Calculated properties

We ran rev-vdW-DF2 on the reaction CH3OH* → CH2OH* + H* on Ir(111) precovered with 1.9 hfac per nm² (1.61 nm² cell, hfac: hexafluoroacetylacetonate) (remark: this method missed its lab check on clean surfaces' barriers; the clean surface's cell may differ in width) and found that its E_TS(covered) − E_TS(clean), both relative to the gas phase is 0.01 eV. We ran r2SCAN meta-GGA on an extra Ge atom in hydrogenated amorphous silicon, with 10% H (charge 0, mean over cells' lowest sites) (remark: a learned potential made the glass) and found that its total magnetic moment is 0.0 Bohr magnetons. We ran G0W0@ωB97X-D3(BJ)//ωB97X-D3(BJ) on gaseous SbCl3(py) (name: trichloro(pyridine)antimony) (remark: not checked against measurements) and found that its negative of the energy of occupied level 8 relative to vacuum, counted from the highest, degenerate levels grouped is 12.7 eV, its negative of the energy of occupied level 9 relative to vacuum, counted from the highest, degenerate levels grouped is 13.1 eV, its negative of the energy of occupied level 10 relative to vacuum, counted from the highest, degenerate levels grouped is 13.4 eV, its negative of the energy of occupied level 11 relative to vacuum, counted from the highest, degenerate levels grouped is 13.8 eV, its negative of the energy of occupied level 12 relative to vacuum, counted from the highest, degenerate levels grouped is 14.5 eV and its negative of the energy of occupied level 13 relative to vacuum, counted from the highest, degenerate levels grouped is 15.0 eV. We ran HSE06 hybrid DFT on interstitial O in the near-interface region of the HfO2/GaN(0001) system (0.5 Å into the GaN from interface 1, the Ga face, (0001), of GaN against HfO2, bonded to 4 Ga at charge +1, bonded to 1 Ga + 1 Hf + 1 N at charge 0) (remark: one site in one model; shallow levels aren't counted; includes a wider rearrangement of the stack; the defect moves or rebonds away from this site; its depth differs with its charge) and found that its charge state with minimum formation energy at the GaN VBM is 1 e and its equilibrium charge state with E_F at the conduction band edge of GaN is 0.00 e. We ran r2SCAN+rVV10 on a single Al adatom on bare TaC(100) (remark: this method missed its lab check on barriers) and found that its E_a for hopping along the fast-diffusion direction is 0.448 eV. When Mn_Zn in zinc-blende ZnSe (F-43m, No. 216) (ground-state structure at each charge state q) is calculated with r2SCAN meta-GGA (remark: not checked against measurements), the Ω_rel at q = 0 is 4.9 Å3, the dE_f/dε for biaxial strain in the (001) plane, tension positive, q = 0 is -17 meV/% and the slope of defect formation energy vs. axial tensile strain, uniaxial stress in the [110] direction, q = 0 is -8 meV/%. When H loss from SiHCl3* to give SiCl3* and H* on the Si-terminated (112) facet of tetragonal-phase WSi2 already carrying 14.5 F adatoms per nm² (supercell area of 1.24 nm²) is calculated with harmonic transition-state theory on RPBE//rev-vdW-DF2 (remark: the surface itself rearranges; the layer rearranges into a lower form than its reference; the layer has a lower arrangement that the search missed; counts from the reactant's rearranged layer; may include a further rebuilding of the surface; the barrier may be too low, as DFT didn't follow the whole path; may be too fast, as any rise to the separated fragments isn't counted; the reactant is unbound in this method, so this means little), the log10(k_f/s⁻¹) at 200 °C is -8.3, the log10(k_f/s⁻¹) at 300 °C is -4.6 and the log10(k_f/s⁻¹) at 400 °C is -2.0. When the recoil ejection of O from the surface of bare anatase TiO2(001) (T = 0 K, cell area A = 1.28 nm², outward recoil ⊥ surface, O bound to 3 substrate Ti atoms, height −0.92 Å relative to the topmost atom) is calculated with r2SCAN molecular dynamics (remark: not checked against measurements), the estimated final outward KE of ejected O following a recoil of 11.44 eV is 0.44 eV and the estimated final outward KE of ejected O following a recoil of 12.28 eV is 1.50 eV. When a bilayer of GaSe-type Ga2SSe (S-Ga-Ga-Se from the bottom) with its upper layer shifted 7/12 of the cell's long diagonal from AbbA AbbA stacking (sites lettered from the bottom, anions in capitals, AbbA BccB is at 1/3) is calculated with r2SCAN+rVV10 (remark: not checked against measurements), the E_rel (reference: AbbA BccB stacking) is 9.09 meV per unit cell, the van der Waals gap (distance between facing atomic planes) is 3.332 angstrom and the electrostatic potential step Δφ across the slab (vacuum above minus below) is 434.8 mV. When aqueous-phase scission of the silicon–oxygen bond in Si(OH)3-OSi(OH)3 (a molecular model for SiO2) by HF (no further explicit waters, etchant at 1 mol/L, associative path) is calculated with r2SCAN-D4/SMD//B3LYP-D4 (remark: this method missed its lab check), the free energy of activation ΔG_act (25 °C, max. rise from reactants or any prior minimum) is 87.7 kJ mol⁻¹ and the log10 of the per-bond transition state theory rate in s⁻¹ at 25 °C in 1 M etchant is -2.6. When B on Si's site next to Te on Si's site in diamond cubic Si (Fd-3m) (net spin 0 μB at charge +1 and 1 μB at charge 0) is calculated with HSE06 hybrid DFT (remark: depends on the cell's size), the ΔQ (+1/0) is 0.36 amu^½ Å and the largest single-atom relaxation between charge states +1 and 0 is 0.03 angstrom. We ran rev-vdW-DF2 on the reaction Ru(CH2CHCH2)2(cod)* → Ru(CH2CHCH2)(CH2CCH2)(cod)* + H* on Ru(0001) precovered with 1.9 CH2CHCH2 per nm² (1.59 nm² cell, cod: 1,5-cyclooctadiene) and found that its transition-state C–H bond length for the bond being broken is 1.65 angstrom, its absolute value of the transition-state imaginary frequency, frozen slab is 907 cm^-1, its Bader charge on the adsorbate in the transition state (net) is -0.51 e and its ΔZPE‡ (forward) is -0.19 eV. When the reaction CoCp2* → Co(cyclo[CCHCHCHCH])(Cp)* + H* on Co/Si-terminated CoSi(100) precovered with 3.8 I per nm² (supercell area of 1.56 nm²) is calculated with harmonic transition-state theory on rev-vdW-DF2 (remark: this method missed its lab check on clean surfaces' barriers; the search may have missed a lower arrangement of the layer; may be too fast, as any rise to the separated fragments isn't counted), the log10(k_f/s⁻¹) at 200 °C is 10.5, the log10(k_f/s⁻¹) at 300 °C is 10.9 and the log10(k_f/s⁻¹) at 400 °C is 11.2. When an O atom (bonded to 3 In and 1 Zn; 3.54 Å from the defect) at interstitial H (charge +1; as a hydroxyl; nearest metals In at 2.6 Å, In at 2.7 Å, In at 2.7 Å, Zn at 2.8 Å and In at 2.9 Å) in a-In-Zn-O (cation ratio In:Zn = 2:1) is calculated with r2SCAN meta-GGA (remark: not checked against measurements; a learned potential made the glass; includes a lasting rearrangement of the glass; without the cell's charged background, about 0.2 eV higher per unit of positive charge; with the core hole its sign may differ), the initial-state contribution to the O 1s binding energy shift from the average over O atoms in the defect-free film is 0.30 eV and the initial-state O 1s core-level shift (CLS) from the same atom's binding energy in the pristine structure is 0.04 eV. When gaseous Hf(OMe)4(OMe2) (name: (dimethyl ether)tetramethoxohafnium) is calculated with ωB97X-D3(BJ), the Hirshfeld charge of the hafnium atom is 0.78 e, the algebraically smallest sum of Hirshfeld atomic charges over one CH₃O ligand is -0.27 e, the most positive Hirshfeld fragment charge of a methoxo (OCH₃) ligand is -0.22 e and the Hirshfeld group charge of the Me2O ligand is 0.21 e. We ran HSE06 (relaxed in HSE06) + transition-state theory with r2SCAN prefactors on H_i in a-In-W-O (In:W = 5:1) (simulation cell of 165 atoms, sample ID 6) (remark: a learned potential made the glass; the activation energy is too high, to judge by measurements on In-Ga-Zn oxides) and found that its log10 D (cm²/s) at 100 °C, q = +1 is -19.6, its log10 D (cm²/s) at 200 °C, q = +1 is -15.4, its log10 D (cm²/s) at 300 °C, q = +1 is -12.7 and its log10 D (cm²/s) at 400 °C, q = +1 is -10.8. When F on O's site in amorphous In-Zn oxide (In:Zn = 5:1) (at an O site originally bonded to Zn at 1.97 Å, Zn at 2.01 Å, In at 2.16 Å, In at 2.18 Å) is calculated with HSE06 hybrid DFT (remark: a learned potential made the glass; not checked against measurements; one site in one model), the Fermi level, counted upwards from the conduction band minimum, at which the ion takes two electrons and parts into a neutral O vacancy and a distant ion (charge +1) is 1.29 eV. We ran r2SCAN+rVV10 on a free-standing (100) film of 6 cation layers cut from β (C2/m) Ga2O3 (indexed on a 12.2 × 3.0 × 5.8 Å cell, 2×1 cell, bare, doped with 1 Sn for Ga and 1 N for O per 35 Å² cell, dopants in the middle layers) (remark: not checked against measurements) and found that its mean CN_eff(Sn) is 5.9, its average nearest-neighbor bond length of Sn is 2.068 angstrom, its ⟨q_Bader⟩ of Sn is 2.50 e, its ⟨N_cat⟩ of N is 4, its average nearest-neighbor bond length of N is 1.970 angstrom and its ⟨q_Bader⟩ of N is -1.59 e. We ran PBEsol with a finer k-mesh on r2SCAN+rVV10 geometries on (0001)-oriented wurtzite Al0.67Sc0.33N between shorted (111)-oriented platinum electrodes (8 cation planes thick, ordered alloy with zigzag chains of the rarer cation, fcc Pt strained to fit the film, abrupt single-domain model, polarized from bottom to top, with one added H atom in the layer of cation plane 6 from the bottom, one per 55 Å², neutral cell) (remark: not checked against measurements) and found that its hydrogen insertion energy referenced to H2 at 0 K, uncorrected is 0.30 eV. We ran LAK on r2SCAN geometries on an O atom (bonded to 4 In at 2.08 to 2.47 Å) in a-In-Ga-O (cation ratio In:Ga = 2:1) (pristine, quenched model 8) (remark: such values missed their lab check; a learned potential made the glass) and found that its ¹⁷O C_Q is -1.54 MHz. We ran r2SCAN+rVV10 with HSE06 band edges on Ru_Cd in ordered Mg0.75Cd0.25Te (P-43m, No. 215) (ordered alloy, chemical potentials referenced to the elemental phases) (remark: not checked against measurements) and found that its defect formation energy at mid-gap is 3.24 eV and its ground-state defect charge for E_F − E_V = E_g/2 is 0.00 e. When an O atom (bonded to 2 In and 2 Zn at 1.98 to 2.23 Å) in amorphous phase of In-Ga-Zn-O with 2:1:3 cation stoichiometry (pristine, quenched model 3) is calculated with LAK on r2SCAN geometries (remark: such values missed their lab check; a learned potential made the glass), the ¹⁷O C_Q is -2.33 MHz. We ran HSE06 hybrid DFT on Ir_Nb in trigonal LiNbO3 (remark: spin-orbit coupling matters here, and is left out; less sure for a partly filled d or f shell; the host's gap is unsure) and found that its trap level E_t − E_v (+2/+1) is 1.08 eV, its trap depth E_c − E_t (+2/+1) is 4.05 eV, its trap level E_t − E_v (+1/0) is 2.29 eV, its trap depth E_c − E_t (+1/0) is 2.84 eV, its trap level E_t − E_v (0/-1) is 2.64 eV and its trap depth E_c − E_t (0/-1) is 2.49 eV. When wurtzite-type GaN with zinc substituted on 8.33% and hafnium on 8.33% of the cation sites (ε = -2% (biaxial), (0001) film, Ga40Zn4Hf4N48 SQS supercell, collective wurtzite-to-wurtzite inversion via the layered-hexagonal geometry) is calculated with r2SCAN+rVV10, the V_TS per cation is 22.58 Å3, the c/a (TS) is 1.660 and the calculated band gap (at the transition state) is 2.0 eV. We ran r2SCAN meta-GGA on interstitial O near the orthorhombic Hf0.5Zr0.5O2(100)/amorphous SiO2 interface (on the a-SiO2 side, 1.0 Å from interface 2, bonds: 1 O at charge +2, 1 Hf and 1 Si at charge -2) (remark: one site in one model; includes a wider rearrangement of the stack; the defect moves or rebonds away from this site; its depth differs with its charge; the same calculation in HSE06 missed its lab check) and found that its effective Hubbard correlation energy U of the defect at charge +1 is 0.42 eV, its effective Hubbard correlation energy U of the defect at charge 0 is -0.30 eV and its effective Hubbard correlation energy U of the defect at charge -1 is -0.87 eV. When Rh_Zr in ferroelectric orthorhombic ZrO2 is calculated with DD-RSH-CAM, the q_min (lowest stable charge state) is -5 e. We ran PBEsol on HSE06 geometries on an Y_Hf-Ga_Hf pair in ordered Hf0.5Zr0.5O2 (Pc, No. 7) (polar orthorhombic phase, Hf and Zr in alternate (001) planes, charge -1, spin 1/2, about C1 symmetry, nucleus: Zr with 7 O at 2.02 to 2.27 Å, 2.27 Å from the atom with the most spin) (remark: a lower, rearranged state exists; the isotropic part lacks core polarization) and found that its anisotropic component (A∥ − A_iso)/2 of the ⁹¹Zr hyperfine tensor is 0.23 MHz. When F occupying the oxygen site in a-Ga2O3 (O site, pre-defect bonds to Ga of 1.84/1.84/1.91 Å, E_F = E_C, vs. ½F2 and ½O2) is calculated with DD-PBE0 (remark: a learned potential made the glass; not checked against measurements; one site in one model; may include the glass's own relaxation; includes a lasting rearrangement of the glass), the defect formation energy E^f[X^q] for q = +1 is 1.14 eV. When InAlP2 (P-4m2) with Zn on 3.12% of the In sites (3.4×10²⁰ cm⁻³) (ordered alloy, periodic array of neutral dopants, at the undoped r2SCAN lattice, no spin-orbit coupling) is calculated with LAK on r2SCAN geometries (remark: the same calculation in HSE06 missed its lab check), the m*_h,opt is 0.653 m0 and the unscreened Drude plasma energy is 0.848 eV. When an In atom (bonded to 6 O; 3.59 Å from the defect) at an O vacancy (charge 0; the missing O was bonded to 3 In and 1 Zn; nearest metals In at 1.9 Å, In at 2.2 Å, Zn at 2.5 Å, In at 2.6 Å and Ga at 3.2 Å) in amorphous In-Ga-Zn oxide (In:Ga:Zn = 4:1:1) is calculated with HSE06 on r2SCAN geometries (remark: such values missed their lab check, which had only other elements; a learned potential made the glass), the C_Q(¹¹⁵In) is 262 MHz. We ran PBEsol (partly with r2SCAN force constants) + T-matrix and Boltzmann transport on interstitial F in C (Fd-3m) (charge -1, no free-carrier scattering, 1e20 defects/cm³) (remark: the same calculation in r2SCAN missed its lab check on dopants that give free carriers; may not be converged in the phonon mesh; from a small supercell, whose images affect the defect strongly; rough, as an atom is too loosely held to be harmonic) and found that its phonon heat conductivity at a temperature of 200 K is 1320 W/m-K, its phonon heat conductivity at a temperature of 400 K is 653 W/m-K and its phonon heat conductivity at a temperature of 600 K is 499 W/m-K. When an O atom (bonded to 3 In and 1 Zn; 3.36 Å from the defect) at an O vacancy with one H 2.2 Å away (charge -1; as H on metal; the missing O was bonded to 2 In and 1 Zn; the metals nearest to the vacant site are Zn at 1.7 Å, In at 2.0 Å, In at 2.4 Å, Zn at 2.9 Å and Ga at 3.5 Å) in amorphous In-Ga-Zn oxide (In:Ga:Zn = 2:1:2) is calculated with LAK on r2SCAN geometries (remark: such values missed their lab check; a learned potential made the glass; metals trap two of the electrons, and in HSE06 such forms are almost never as stable as charge +1), the ¹⁷O C_Q is 2.36 MHz.